Simulation summary

Compound	Space group	System	Functional	Elastic constant C44 [GPa]	Voigt-Reuss-Hill Poisson ratio ν_VRH	Longitudinal sound speed in the polycrystalline material [km s⁻¹]	Shear sound speed (polycrystalline) [km s⁻¹]	Debye temperature from elastic constants [K]
V3Ag2	I4/mmm, no. 139	fixed Ti3Ag2 cell	PET-OMat-S (machine-learned potential)	34.28	0.330	3.718	1.871	241.9
NbTiCSi	R3m, no. 160	-	PET-MAD-S 1.6 (machine-learned potential)	116.5	0.249	7.470	4.319	600.1